[PET-OMAD-S (machine-learned potential)] scandium titanium niobium germanide (Sc2TiNbGe2) in P-4m2, +3% biaxial strain in (001), no Poisson relaxation: energy relative to the unstrained cell = 21.86 meV/atom, mean in-plane stress, positive in tension = 6.002 GPa
[r2SCAN meta-GGA] manganese hexafluorozirconate (MnZrF6) in R-3: volume = 15.6 Å³ per atom
[HSE06 hybrid DFT] PuOs2Si2 in I4/mmm: net moment = 1.01 μB per atom
[DFT-LDA] NaCuSe in P63/mmc (remark: without LO-TO splitting): top optical phonon = 227 cm⁻¹